Relaxed structures from a DFT study of these cases:
- a 2-atom Mg cluster on hydroxylated monoclinic HfO2(-111), with 2.3 terminal OH and 2.3 bridging OH per nm²
- a single Mg adatom on hydroxylated monoclinic HfO2(-111), with 2.3 terminal OH and 2.3 bridging OH per nm²
- a 3-atom Mg cluster on hydroxylated monoclinic HfO2(-111), with 2.3 terminal OH and 2.3 bridging OH per nm²
- a 4-atom Mg cluster on hydroxylated monoclinic HfO2(-111), with 2.3 terminal OH and 2.3 bridging OH per nm²
- a 5-atom Mg cluster on hydroxylated monoclinic HfO2(-111), with 2.3 terminal OH and 2.3 bridging OH per nm²
- a 6-atom Mg cluster on hydroxylated monoclinic HfO2(-111), with 2.3 terminal OH and 2.3 bridging OH per nm²

They can include metastable forms and reference structures, such as a clean host or a free molecule. Learned potentials proposed many of the starting structures, and made any amorphous part.

A slab (H12Hf36Mg5O78), relaxed in r2SCAN+rVV10 with the first 45 atoms held:
131
Lattice="11.8704 0 0 -4.9449 11.0328 0 0 0 29.8" pbc="T T F"
H 5.752 0.768 2.002
H 0.146 4.445 2.002
H 6.412 8.123 2.002
O 6.536 0.736 2.554
O 0.931 4.414 2.554
O 7.197 8.091 2.554
H 7.313 2.318 2.788
H 1.708 5.995 2.788
H -3.897 9.673 2.788
O 7.826 3.063 3.194
O 2.221 6.74 3.194
O -3.384 10.418 3.194
O 10.59 0.437 3.717
O 4.985 4.115 3.717
O -0.62 7.792 3.717
O 4.18 0.523 3.891
O -1.425 4.201 3.891
O 4.84 7.878 3.891
O 1.743 1.993 4.308
Hf 9.5 2.306 4.263
O 8.008 5.67 4.308
Hf 3.895 5.984 4.263
O 2.403 9.348 4.308
Hf -1.71 9.662 4.263
Hf 6.26 0.164 4.484
O 8.253 0.694 4.527
Hf 3.756 2.563 4.467
Hf 0.655 3.842 4.484
O 2.648 4.372 4.527
Hf -1.849 6.241 4.467
Hf 6.92 7.519 4.484
O -2.957 8.05 4.527
Hf 4.416 9.918 4.467
Hf 0.508 0.409 4.787
Hf 6.773 4.087 4.787
Hf 1.168 7.764 4.787
O 5.818 2.115 5.187
O 0.212 5.793 5.187
O 6.478 9.47 5.187
O -0.556 2.245 5.378
O 5.71 5.923 5.378
O 0.105 9.6 5.378
O 8.502 3.201 5.728
O 2.897 6.879 5.728
O -2.708 10.556 5.728
O 3.7 2.789 6.443
O -1.897 6.462 6.434
O 4.381 10.154 6.425
O 6.608 0.168 6.795
O 1.025 3.841 6.808
O 7.289 7.513 6.797
O 0.208 0.301 6.944
O 6.462 3.978 6.945
O 0.862 7.648 6.954
Hf 5.472 1.991 7.32
Hf -0.109 5.662 7.308
Hf 6.156 9.334 7.286
Hf -0.268 2.299 7.537
Hf 5.997 5.965 7.547
O 4.211 0.405 7.578
O -1.391 4.089 7.553
O 4.879 7.771 7.557
Hf 0.389 9.644 7.579
O 9.634 1.686 7.701
Hf 8.512 3.503 7.741
O 4.029 5.351 7.711
Hf 2.911 7.169 7.731
O -1.584 9.03 7.721
Hf -2.689 10.855 7.75
Hf 8.358 0.13 7.963
Hf 2.777 3.783 8.035
Hf -2.827 7.451 8.002
O 1.748 1.804 8.348
O 8.021 5.472 8.342
O 2.475 9.167 8.274
O 7.233 1.964 8.519
O -3.977 9.314 8.534
O 1.633 5.639 8.552
O 5.195 10.321 8.843
O 4.5 2.892 8.914
O -1.09 6.578 8.88
O -0.259 2.665 9.577
O 5.993 6.322 9.567
O 0.444 9.953 9.586
O 8.846 3.531 9.896
O 3.224 7.234 9.883
O -2.396 10.927 9.923
O 8.031 0.013 10.08
O 2.398 3.695 10.146
O -3.212 7.33 10.103
Hf 2.171 9.061 10.391
Hf 1.453 1.704 10.466
Hf 7.726 5.371 10.474
Hf -3.619 9.321 10.724
Hf 7.626 1.989 10.754
O 6.478 3.811 10.783
Hf 2.007 5.689 10.784
O 0.861 7.509 10.847
Hf 5.147 10.577 10.794
O 0.229 0.105 10.936
Hf -1.159 6.87 10.894
O 6.279 8.768 10.852
O 5.68 1.399 11.037
Hf 4.476 3.28 10.953
O 0.057 5.09 10.998
Hf -1.261 3.494 11.077
Hf 4.997 7.178 11.058
Hf -0.617 10.91 11.132
O -1.591 8.905 11.294
O 9.664 1.549 11.381
O 4.047 5.265 11.369
O 3.937 9.034 11.537
O 3.183 1.686 11.577
O 9.486 5.296 11.559
O 0.375 2.632 12.111
O 6.663 6.344 12.111
O 1.188 9.76 12.116
H 7.228 6.997 12.563
O 7.621 2.296 12.838
O 2.154 6.479 12.768
O -3.71 8.82 12.805
H 1.466 10.374 12.831
H 0.441 2.17 12.966
Mg 0.801 7.906 13.13
H 8.419 1.954 13.252
H 7.441 9.19 13.327
H 2.704 5.981 13.382
Mg -1.831 9.149 13.409
Mg 3.052 1.302 13.704
Mg 5.854 2.091 13.707
Mg 0.071 10.613 15.091

A slab (H12Hf36Mg5O78, net moment 2 μB), relaxed in r2SCAN+rVV10 with the first 45 atoms held:
131
Lattice="11.8704 0 0 -4.9449 11.0328 0 0 0 29.8" pbc="T T F"
H 5.752 0.768 2.002
H 0.146 4.445 2.002
H 6.412 8.123 2.002
O 6.536 0.736 2.554
O 0.931 4.414 2.554
O 7.197 8.091 2.554
H 7.313 2.318 2.788
H 1.708 5.995 2.788
H -3.897 9.673 2.788
O 7.826 3.063 3.194
O 2.221 6.74 3.194
O -3.384 10.418 3.194
O 10.59 0.437 3.717
O 4.985 4.115 3.717
O -0.62 7.792 3.717
O 4.18 0.523 3.891
O -1.425 4.201 3.891
O 4.84 7.878 3.891
O 1.743 1.993 4.308
Hf 9.5 2.306 4.263
O 8.008 5.67 4.308
Hf 3.895 5.984 4.263
O 2.403 9.348 4.308
Hf -1.71 9.662 4.263
Hf 6.26 0.164 4.484
O 8.253 0.694 4.527
Hf 3.756 2.563 4.467
Hf 0.655 3.842 4.484
O 2.648 4.372 4.527
Hf -1.849 6.241 4.467
Hf 6.92 7.519 4.484
O -2.957 8.05 4.527
Hf 4.416 9.918 4.467
Hf 0.508 0.409 4.787
Hf 6.773 4.087 4.787
Hf 1.168 7.764 4.787
O 5.818 2.115 5.187
O 0.212 5.793 5.187
O 6.478 9.47 5.187
O -0.556 2.245 5.378
O 5.71 5.923 5.378
O 0.105 9.6 5.378
O 8.502 3.201 5.728
O 2.897 6.879 5.728
O -2.708 10.556 5.728
O 3.703 2.798 6.44
O -1.897 6.467 6.434
O 4.383 10.156 6.427
O 6.612 0.168 6.793
O 1.026 3.841 6.81
O 7.293 7.516 6.798
O 0.206 0.299 6.945
O 6.464 3.98 6.946
O 0.863 7.651 6.953
Hf 5.471 1.991 7.321
Hf -0.115 5.666 7.314
Hf 6.162 9.332 7.288
Hf -0.266 2.299 7.535
O -1.393 4.088 7.548
Hf 6.001 5.97 7.543
O 4.876 7.773 7.542
O 4.208 0.403 7.556
Hf 0.39 9.65 7.573
O 9.634 1.684 7.702
Hf 8.512 3.501 7.739
O 4.034 5.352 7.726
Hf 2.91 7.172 7.726
O -1.578 9.033 7.731
Hf -2.691 10.851 7.752
Hf 8.36 0.129 7.965
Hf 2.781 3.779 8.035
Hf -2.817 7.452 8.014
O 1.749 1.802 8.342
O 8.028 5.474 8.341
O 2.464 9.168 8.279
O 7.232 1.961 8.52
O 1.637 5.638 8.55
O -3.975 9.312 8.544
O 4.489 2.867 8.914
O -1.088 6.575 8.883
O 5.195 10.312 8.852
O -0.259 2.657 9.572
O 6.021 6.366 9.556
O 0.454 10.004 9.585
O 8.849 3.529 9.89
O 3.226 7.248 9.872
O -2.39 10.943 9.924
O 8.033 0.019 10.084
O -3.203 7.333 10.119
O 2.381 3.684 10.152
Hf 2.164 9.065 10.392
Hf 1.461 1.707 10.456
Hf 7.735 5.378 10.46
Hf 7.619 1.992 10.749
O 6.479 3.819 10.74
Hf 1.994 5.694 10.761
O 0.859 7.51 10.799
Hf -3.617 9.319 10.757
Hf 5.152 10.573 10.802
Hf -1.168 6.869 10.934
O 6.285 8.754 10.877
O 0.233 0.113 10.954
Hf 4.478 3.299 10.966
O 0.058 5.073 11.013
Hf 4.977 7.188 11.03
O 5.681 1.403 11.074
Hf -1.266 3.493 11.07
Hf -0.619 10.895 11.137
O 4.029 5.277 11.33
O -1.561 8.942 11.291
O 9.671 1.543 11.393
O 3.924 9.046 11.536
O 3.18 1.688 11.604
O 9.477 5.281 11.559
O 0.355 2.6 12.148
O 6.56 6.263 12.146
O 1.156 9.75 12.128
H 6.263 5.519 12.701
O 2.157 6.48 12.748
H 0.159 1.905 12.789
O 7.648 2.364 12.824
O -3.687 8.747 12.771
H 1.534 10.348 12.808
H 7.484 8.132 13.011
Mg 0.755 7.844 13.149
H 8.425 1.978 13.238
H 2.717 5.978 13.349
Mg -1.856 9.005 13.445
Mg 3.143 1.342 13.666
Mg 5.856 2.297 13.682
Mg 0.179 10.597 14.952

A slab (H12Hf36Mg5O78), relaxed in PBEsol with the first 45 atoms held:
131
Lattice="11.8704 0 0 -4.9449 11.0328 0 0 0 29.8" pbc="T T F"
H 5.752 0.768 2.002
H 0.146 4.445 2.002
H 6.412 8.123 2.002
O 6.536 0.736 2.554
O 0.931 4.414 2.554
O 7.197 8.091 2.554
H 7.313 2.318 2.788
H 1.708 5.995 2.788
H -3.897 9.673 2.788
O 7.826 3.063 3.194
O 2.221 6.74 3.194
O -3.384 10.418 3.194
O 10.59 0.437 3.717
O 4.985 4.115 3.717
O -0.62 7.792 3.717
O 4.18 0.523 3.891
O -1.425 4.201 3.891
O 4.84 7.878 3.891
O 1.743 1.993 4.308
Hf 9.5 2.306 4.263
O 8.008 5.67 4.308
Hf 3.895 5.984 4.263
O 2.403 9.348 4.308
Hf -1.71 9.662 4.263
Hf 6.26 0.164 4.484
O 8.253 0.694 4.527
Hf 3.756 2.563 4.467
Hf 0.655 3.842 4.484
O 2.648 4.372 4.527
Hf -1.849 6.241 4.467
Hf 6.92 7.519 4.484
O -2.957 8.05 4.527
Hf 4.416 9.918 4.467
Hf 0.508 0.409 4.787
Hf 6.773 4.087 4.787
Hf 1.168 7.764 4.787
O 5.818 2.115 5.187
O 0.212 5.793 5.187
O 6.478 9.47 5.187
O -0.556 2.245 5.378
O 5.71 5.923 5.378
O 0.105 9.6 5.378
O 8.502 3.201 5.728
O 2.897 6.879 5.728
O -2.708 10.556 5.728
O 3.699 2.76 6.43
O -1.904 6.445 6.43
O 4.364 10.123 6.432
O 6.612 0.16 6.799
O 1.001 3.833 6.794
O 7.276 7.513 6.798
O 0.206 0.299 6.939
O 6.473 3.972 6.942
O 0.864 7.653 6.937
Hf 5.49 1.971 7.283
Hf -0.115 5.654 7.283
Hf 6.151 9.334 7.291
O 4.219 0.412 7.62
Hf -0.278 2.281 7.579
O -1.384 4.086 7.612
Hf 6.002 5.96 7.571
O 4.887 7.763 7.606
Hf 0.386 9.636 7.571
O 9.615 1.679 7.68
Hf 8.513 3.495 7.747
O 4.024 5.358 7.684
Hf 2.913 7.176 7.743
O -1.596 9.042 7.68
Hf -2.7 10.853 7.746
Hf 8.37 0.106 7.988
Hf 2.756 3.8 7.969
Hf -2.851 7.475 7.983
O 1.76 1.801 8.336
O 8.05 5.471 8.33
O 2.437 9.155 8.319
O 7.224 1.956 8.53
O 1.634 5.64 8.508
O -3.976 9.326 8.532
O 4.537 2.972 8.838
O -1.06 6.675 8.825
O 5.215 10.328 8.848
O -0.323 2.49 9.621
O 6 6.202 9.597
O 0.359 9.846 9.597
O 8.8 3.526 9.942
O 3.213 7.22 9.922
O 2.408 3.659 10.043
O -2.422 10.922 9.962
O -3.206 7.336 10.066
O 3.061 11.012 10.07
Hf 1.429 1.71 10.466
Hf 7.73 5.352 10.48
Hf 2.082 9.021 10.45
Hf 7.563 1.941 10.73
Hf 2.001 5.628 10.747
O 5.567 1.397 10.848
Hf 4.47 3.236 10.787
O 0.004 5.08 10.767
Hf -1.114 6.89 10.78
Hf -3.576 9.287 10.77
Hf 5.131 10.562 10.836
O 6.279 8.759 10.887
O 6.485 3.753 10.958
O 0.904 7.428 10.99
Hf -1.291 3.56 11.14
Hf 4.992 7.149 11.117
O 0.251 0.107 11.159
Hf -0.621 10.844 11.152
O 4.043 5.214 11.342
O -1.564 8.868 11.331
O 9.608 1.539 11.356
O -2.344 5.384 11.541
O 3.19 1.754 11.641
O 3.88 9.047 11.551
O 0.554 2.828 12.065
O 6.734 6.297 12.073
O 1.149 10.003 12.066
H 1.135 3.704 12.343
H 1.656 10.687 12.557
O 1.739 4.914 12.69
H 7.163 6.881 12.726
O 7.478 1.468 12.814
O -3.748 9.099 12.865
H 2.581 4.878 13.179
H -2.84 9.107 13.235
H 6.641 1.643 13.284
Mg 9.391 1.504 13.41
Mg 6.958 10.629 13.454
Mg 4.354 8.765 13.633
Mg 2.99 0.965 13.671
Mg 0.129 2.442 14.061

A slab (H12Hf36Mg5O78), relaxed in rev-vdW-DF2 with the first 45 atoms held:
131
Lattice="11.8704 0 0 -4.9449 11.0328 0 0 0 29.8" pbc="T T F"
H 5.752 0.768 2.002
H 0.146 4.445 2.002
H 6.412 8.123 2.002
O 6.536 0.736 2.554
O 0.931 4.414 2.554
O 7.197 8.091 2.554
H 7.313 2.318 2.788
H 1.708 5.995 2.788
H -3.897 9.673 2.788
O 7.826 3.063 3.194
O 2.221 6.74 3.194
O -3.384 10.418 3.194
O 10.59 0.437 3.717
O 4.985 4.115 3.717
O -0.62 7.792 3.717
O 4.18 0.523 3.891
O -1.425 4.201 3.891
O 4.84 7.878 3.891
O 1.743 1.993 4.308
Hf 9.5 2.306 4.263
O 8.008 5.67 4.308
Hf 3.895 5.984 4.263
O 2.403 9.348 4.308
Hf -1.71 9.662 4.263
Hf 6.26 0.164 4.484
O 8.253 0.694 4.527
Hf 3.756 2.563 4.467
Hf 0.655 3.842 4.484
O 2.648 4.372 4.527
Hf -1.849 6.241 4.467
Hf 6.92 7.519 4.484
O -2.957 8.05 4.527
Hf 4.416 9.918 4.467
Hf 0.508 0.409 4.787
Hf 6.773 4.087 4.787
Hf 1.168 7.764 4.787
O 5.818 2.115 5.187
O 0.212 5.793 5.187
O 6.478 9.47 5.187
O -0.556 2.245 5.378
O 5.71 5.923 5.378
O 0.105 9.6 5.378
O 8.502 3.201 5.728
O 2.897 6.879 5.728
O -2.708 10.556 5.728
O 3.694 2.756 6.446
O -1.911 6.438 6.445
O 4.358 10.119 6.448
O 6.616 0.157 6.816
O 1.004 3.827 6.81
O 7.279 7.512 6.814
O 0.202 0.294 6.958
O 6.469 3.966 6.961
O 0.861 7.648 6.957
Hf 5.49 1.973 7.305
Hf -0.114 5.655 7.306
Hf 6.15 9.337 7.315
O 4.218 0.409 7.648
Hf -0.28 2.275 7.607
Hf 6 5.955 7.598
O 4.886 7.761 7.636
Hf 0.385 9.631 7.601
O 9.612 1.669 7.694
O -1.384 4.084 7.651
O 4.022 5.347 7.696
O -1.599 9.032 7.69
Hf 8.511 3.488 7.766
Hf 2.91 7.167 7.763
Hf -2.701 10.845 7.764
Hf 8.368 0.094 8.021
Hf 2.752 3.788 8.002
Hf -2.853 7.462 8.012
O 1.763 1.792 8.368
O 8.049 5.463 8.363
O 2.439 9.148 8.354
O 1.629 5.632 8.543
O 7.22 1.949 8.572
O -3.981 9.319 8.572
O 4.544 2.973 8.88
O -1.057 6.669 8.868
O 5.222 10.329 8.894
O 5.991 6.191 9.639
O 0.352 9.829 9.641
O -0.331 2.464 9.663
O 8.804 3.515 9.98
O 3.215 7.208 9.963
O -2.418 10.905 10
O 2.4 3.645 10.096
O -3.209 7.324 10.112
O 3.061 11.001 10.125
Hf 1.432 1.688 10.51
Hf 7.727 5.344 10.53
Hf 2.085 9.01 10.501
Hf 7.558 1.928 10.791
Hf 4.465 3.22 10.844
O -0.001 5.053 10.806
Hf 1.996 5.612 10.819
Hf -1.114 6.878 10.838
Hf -3.587 9.274 10.826
O 5.565 1.376 10.892
O 6.272 8.742 10.922
Hf 5.131 10.55 10.9
O 6.483 3.744 11.019
O 0.902 7.418 11.052
O 0.253 0.095 11.222
Hf -1.301 3.54 11.2
Hf 4.984 7.134 11.18
Hf -0.628 10.83 11.224
O 9.607 1.529 11.443
O 4.045 5.2 11.406
O -1.572 8.856 11.408
O -2.352 5.372 11.617
O 3.873 9.031 11.634
O 3.183 1.731 11.71
O 0.547 2.792 12.147
O 6.736 6.286 12.145
O 1.144 9.976 12.14
H 1.103 3.636 12.405
H 1.64 10.627 12.675
O 1.723 4.968 12.777
H 7.183 6.849 12.802
O 7.474 1.501 12.897
O -3.769 9.079 12.939
H 2.54 4.977 13.307
H -2.873 9.037 13.328
H 6.642 1.675 13.375
Mg 9.388 1.53 13.516
Mg 6.925 10.591 13.586
Mg 3.032 0.96 13.802
Mg 4.297 8.701 13.761
Mg 0.156 2.417 14.197

A slab (H12Hf36Mg5O78, net moment 2 μB), relaxed in PBEsol with the first 45 atoms held:
131
Lattice="11.8704 0 0 -4.9449 11.0328 0 0 0 29.8" pbc="T T F"
H 5.752 0.768 2.002
H 0.146 4.445 2.002
H 6.412 8.123 2.002
O 6.536 0.736 2.554
O 0.931 4.414 2.554
O 7.197 8.091 2.554
H 7.313 2.318 2.788
H 1.708 5.995 2.788
H -3.897 9.673 2.788
O 7.826 3.063 3.194
O 2.221 6.74 3.194
O -3.384 10.418 3.194
O 10.59 0.437 3.717
O 4.985 4.115 3.717
O -0.62 7.792 3.717
O 4.18 0.523 3.891
O -1.425 4.201 3.891
O 4.84 7.878 3.891
O 1.743 1.993 4.308
Hf 9.5 2.306 4.263
O 8.008 5.67 4.308
Hf 3.895 5.984 4.263
O 2.403 9.348 4.308
Hf -1.71 9.662 4.263
Hf 6.26 0.164 4.484
O 8.253 0.694 4.527
Hf 3.756 2.563 4.467
Hf 0.655 3.842 4.484
O 2.648 4.372 4.527
Hf -1.849 6.241 4.467
Hf 6.92 7.519 4.484
O -2.957 8.05 4.527
Hf 4.416 9.918 4.467
Hf 0.508 0.409 4.787
Hf 6.773 4.087 4.787
Hf 1.168 7.764 4.787
O 5.818 2.115 5.187
O 0.212 5.793 5.187
O 6.478 9.47 5.187
O -0.556 2.245 5.378
O 5.71 5.923 5.378
O 0.105 9.6 5.378
O 8.502 3.201 5.728
O 2.897 6.879 5.728
O -2.708 10.556 5.728
O 3.707 2.805 6.441
O -1.896 6.474 6.437
O 4.382 10.158 6.426
O 6.615 0.172 6.79
O 1.023 3.848 6.803
O 7.29 7.513 6.801
O 0.203 0.301 6.945
O 6.47 3.981 6.941
O 0.865 7.651 6.951
Hf 5.473 1.982 7.304
Hf -0.115 5.661 7.295
Hf 6.163 9.328 7.286
O 4.21 0.407 7.544
Hf -0.26 2.301 7.537
Hf 6 5.97 7.543
O 4.873 7.768 7.548
O -1.394 4.088 7.553
Hf 0.386 9.656 7.576
O 9.637 1.686 7.715
Hf 8.508 3.497 7.739
O 4.03 5.354 7.731
Hf 2.903 7.167 7.729
O -1.577 9.032 7.729
Hf -2.707 10.849 7.755
Hf 8.359 0.132 7.967
Hf 2.767 3.787 8.032
Hf -2.834 7.475 8.023
O 1.751 1.815 8.339
O 8.025 5.47 8.345
O 2.461 9.166 8.283
O 7.227 1.963 8.522
O -3.975 9.31 8.541
O 1.627 5.635 8.551
O 5.177 10.295 8.839
O 4.509 2.897 8.907
O -1.088 6.566 8.882
O -0.231 2.683 9.568
O 6.013 6.348 9.564
O 0.44 9.997 9.588
O 8.844 3.531 9.9
O 3.219 7.235 9.883
O -2.35 10.958 9.865
O 8.029 0.021 10.085
O 2.405 3.692 10.146
O -3.2 7.336 10.116
Hf 2.153 9.07 10.389
Hf 1.484 1.679 10.471
Hf 7.753 5.382 10.454
Hf 7.626 1.986 10.764
O 6.495 3.823 10.823
Hf 2.02 5.688 10.787
Hf -3.594 9.365 10.819
Hf 5.141 10.56 10.785
O 0.198 0.118 10.868
Hf 4.487 3.283 10.909
Hf -1.155 6.859 10.872
O 0.866 7.504 10.861
O 6.28 8.763 10.891
O 0.079 5.067 11.042
Hf 4.987 7.199 11.033
O 5.674 1.418 11.119
Hf -1.248 3.481 11.061
Hf -0.663 10.877 11.146
O -1.498 8.879 11.248
O 9.678 1.546 11.398
O 4.045 5.265 11.379
O 3.909 9.036 11.531
O 3.218 1.739 11.6
O 9.496 5.286 11.554
O 1.161 9.777 12.129
O 0.348 2.56 12.158
O 6.593 6.297 12.153
H 0.078 1.804 12.713
H 6.308 5.546 12.718
O 7.64 2.235 12.85
O 2.137 6.449 12.779
O -3.71 8.64 12.773
H 1.526 10.386 12.823
H 7.59 7.844 12.851
Mg 0.795 7.895 13.139
H 8.465 1.896 13.237
H 2.714 5.956 13.387
Mg -1.902 9.063 13.399
Mg 3.071 1.15 13.632
Mg 5.844 2.112 13.671
Mg 0.229 10.496 15.052

A slab (H12Hf36Mg5O78, net moment 2 μB), relaxed in rev-vdW-DF2 with the first 45 atoms held:
131
Lattice="11.8704 0 0 -4.9449 11.0328 0 0 0 29.8" pbc="T T F"
H 5.752 0.768 2.002
H 0.146 4.445 2.002
H 6.412 8.123 2.002
O 6.536 0.736 2.554
O 0.931 4.414 2.554
O 7.197 8.091 2.554
H 7.313 2.318 2.788
H 1.708 5.995 2.788
H -3.897 9.673 2.788
O 7.826 3.063 3.194
O 2.221 6.74 3.194
O -3.384 10.418 3.194
O 10.59 0.437 3.717
O 4.985 4.115 3.717
O -0.62 7.792 3.717
O 4.18 0.523 3.891
O -1.425 4.201 3.891
O 4.84 7.878 3.891
O 1.743 1.993 4.308
Hf 9.5 2.306 4.263
O 8.008 5.67 4.308
Hf 3.895 5.984 4.263
O 2.403 9.348 4.308
Hf -1.71 9.662 4.263
Hf 6.26 0.164 4.484
O 8.253 0.694 4.527
Hf 3.756 2.563 4.467
Hf 0.655 3.842 4.484
O 2.648 4.372 4.527
Hf -1.849 6.241 4.467
Hf 6.92 7.519 4.484
O -2.957 8.05 4.527
Hf 4.416 9.918 4.467
Hf 0.508 0.409 4.787
Hf 6.773 4.087 4.787
Hf 1.168 7.764 4.787
O 5.818 2.115 5.187
O 0.212 5.793 5.187
O 6.478 9.47 5.187
O -0.556 2.245 5.378
O 5.71 5.923 5.378
O 0.105 9.6 5.378
O 8.502 3.201 5.728
O 2.897 6.879 5.728
O -2.708 10.556 5.728
O -1.901 6.467 6.449
O 4.377 10.154 6.443
O 3.697 2.795 6.455
O 6.616 0.167 6.808
O 1.028 3.841 6.824
O 7.295 7.516 6.815
O 0.205 0.295 6.961
O 6.463 3.974 6.961
O 0.863 7.647 6.97
Hf 5.472 1.988 7.334
Hf -0.117 5.664 7.328
Hf 6.16 9.332 7.306
O 4.205 0.403 7.583
Hf -0.265 2.297 7.561
O -1.396 4.085 7.575
Hf 6.003 5.967 7.568
O 4.873 7.77 7.572
Hf 0.393 9.648 7.599
O 9.633 1.677 7.718
O 4.03 5.347 7.738
Hf 2.904 7.164 7.747
O -1.58 9.028 7.746
Hf 8.504 3.49 7.76
Hf -2.699 10.845 7.77
Hf 8.357 0.123 8.002
Hf -2.822 7.449 8.046
Hf 2.775 3.774 8.063
O 2.465 9.163 8.319
O 1.747 1.799 8.376
O 8.027 5.468 8.37
O 7.225 1.952 8.558
O 1.63 5.63 8.588
O -3.98 9.307 8.583
O 4.499 2.877 8.948
O -1.087 6.569 8.921
O 5.199 10.312 8.891
O -0.269 2.641 9.616
O 6.002 6.333 9.599
O 0.442 9.983 9.623
O 8.845 3.517 9.931
O 3.226 7.237 9.915
O -2.392 10.941 9.961
O 8.028 0.009 10.136
O 2.38 3.67 10.194
O -3.212 7.318 10.162
Hf 2.154 9.055 10.445
Hf 1.458 1.696 10.511
Hf 7.732 5.362 10.501
Hf 7.612 1.978 10.823
O 6.478 3.803 10.832
Hf 1.997 5.682 10.821
Hf -3.618 9.309 10.818
O 0.857 7.498 10.87
O 6.279 8.737 10.906
Hf 5.147 10.56 10.854
O 0.229 0.1 11.027
Hf 4.469 3.27 10.999
Hf -1.171 6.853 10.973
O 5.661 1.388 11.103
Hf -1.272 3.476 11.132
O 0.056 5.061 11.068
Hf 4.974 7.172 11.092
Hf -0.634 10.879 11.185
O -1.553 8.913 11.323
O 4.026 5.255 11.4
O 9.666 1.536 11.468
O 9.47 5.267 11.631
O 3.917 9.033 11.611
O 3.174 1.681 11.69
O 0.363 2.6 12.217
O 6.571 6.263 12.217
O 1.142 9.755 12.203
H 6.276 5.514 12.789
O 2.143 6.441 12.831
O -3.701 8.707 12.835
H 0.179 1.907 12.88
O 7.598 2.233 12.922
H 1.542 10.369 12.865
H 7.526 7.998 13.022
H 8.406 1.889 13.339
Mg 0.736 7.811 13.257
H 2.723 5.939 13.431
Mg -1.859 8.992 13.521
Mg 3.131 1.195 13.781
Mg 5.803 2.392 13.818
Mg 0.271 10.548 15.147

A slab (H12Hf36Mg6O78, net moment 2 μB), relaxed in r2SCAN+rVV10 with the first 45 atoms held:
132
Lattice="11.8704 0 0 -4.9449 11.0328 0 0 0 29.8" pbc="T T F"
H 5.752 0.768 2.002
H 0.146 4.445 2.002
H 6.412 8.123 2.002
O 6.536 0.736 2.554
O 0.931 4.414 2.554
O 7.197 8.091 2.554
H 7.313 2.318 2.788
H 1.708 5.995 2.788
H -3.897 9.673 2.788
O 7.826 3.063 3.194
O 2.221 6.74 3.194
O -3.384 10.418 3.194
O 10.59 0.437 3.717
O 4.985 4.115 3.717
O -0.62 7.792 3.717
O 4.18 0.523 3.891
O -1.425 4.201 3.891
O 4.84 7.878 3.891
O 1.743 1.993 4.308
Hf 9.5 2.306 4.263
O 8.008 5.67 4.308
Hf 3.895 5.984 4.263
O 2.403 9.348 4.308
Hf -1.71 9.662 4.263
Hf 6.26 0.164 4.484
O 8.253 0.694 4.527
Hf 3.756 2.563 4.467
Hf 0.655 3.842 4.484
O 2.648 4.372 4.527
Hf -1.849 6.241 4.467
Hf 6.92 7.519 4.484
O -2.957 8.05 4.527
Hf 4.416 9.918 4.467
Hf 0.508 0.409 4.787
Hf 6.773 4.087 4.787
Hf 1.168 7.764 4.787
O 5.818 2.115 5.187
O 0.212 5.793 5.187
O 6.478 9.47 5.187
O -0.556 2.245 5.378
O 5.71 5.923 5.378
O 0.105 9.6 5.378
O 8.502 3.201 5.728
O 2.897 6.879 5.728
O -2.708 10.556 5.728
O 3.72 2.789 6.427
O -1.907 6.471 6.437
O 4.376 10.15 6.432
O 6.627 0.17 6.809
O 1.006 3.841 6.786
O 7.293 7.513 6.804
O 6.476 3.977 6.944
O 0.202 0.297 6.954
O 0.856 7.658 6.95
Hf 5.498 1.978 7.291
Hf -0.126 5.67 7.3
Hf 6.156 9.341 7.308
Hf 6 5.973 7.535
O 4.881 7.763 7.547
O 4.216 0.418 7.573
Hf -0.273 2.294 7.569
O -1.395 4.085 7.56
Hf 0.39 9.653 7.59
O 9.63 1.679 7.73
Hf 8.523 3.5 7.749
O 4.032 5.36 7.689
Hf 2.908 7.179 7.731
O -1.58 9.028 7.717
Hf -2.692 10.842 7.736
Hf 8.385 0.098 8.002
Hf 2.757 3.811 7.956
Hf -2.836 7.466 8.024
O 1.8 1.812 8.281
O 2.447 9.156 8.307
O 8.022 5.477 8.351
O 1.626 5.639 8.502
O -3.973 9.312 8.547
O 7.234 1.967 8.555
O 4.541 2.971 8.848
O -1.107 6.566 8.888
O 5.176 10.245 8.878
O -0.227 2.637 9.589
O 6.013 6.327 9.577
O 0.412 9.976 9.599
O 8.845 3.582 9.936
O 3.251 7.194 9.872
O -2.385 10.912 9.906
O 2.415 3.711 10.059
O -3.198 7.362 10.149
O 3.071 11.019 10.106
Hf 1.5 1.71 10.376
Hf 2.128 9.032 10.42
Hf 7.727 5.383 10.465
Hf 7.597 1.961 10.746
Hf 2.018 5.662 10.743
O 0.891 7.458 10.747
O 0.181 0.168 10.787
Hf 4.492 3.255 10.794
Hf -3.578 9.376 10.796
O 6.51 3.799 10.913
Hf -1.12 6.914 10.895
Hf 5.114 10.541 10.9
O 5.63 1.45 10.959
O 0.047 5.076 11.038
O 6.346 8.764 11.036
Hf -1.28 3.525 11.143
Hf 5.008 7.177 11.067
Hf -0.648 10.966 11.142
O 9.628 1.561 11.345
O 4.07 5.247 11.374
O -1.512 8.89 11.36
O 3.237 1.759 11.507
O 3.897 8.954 11.53
O 9.442 5.374 11.641
O 0.498 2.415 12.132
O 6.629 6.273 12.145
O 1.139 9.872 12.113
H 1.666 10.507 12.626
O -3.447 10.152 12.737
O 7.519 1.382 12.811
H 0.906 3.028 12.774
O 1.992 5.817 12.834
H 7.116 6.802 12.789
Mg 0.148 0.517 13.143
H 2.823 5.53 13.224
H -2.545 10.195 13.169
H 6.697 1.556 13.281
Mg -0.459 8.958 13.299
Mg 9.362 1.664 13.468
Mg 9.382 4.886 13.687
Mg 0.273 5.96 13.818
Mg -0.493 3.211 15.017
